| Crystal | Space group | Functional | ρ [g/cc] | Energy relative to competing phases [meV per atom] | Cohesive energy per atom [eV atom⁻¹] |
|---|---|---|---|---|---|
| SnZnMgSiAs₄ | I-4 | r2SCAN+rVV10 | 4.61 | 25 | 3.31 |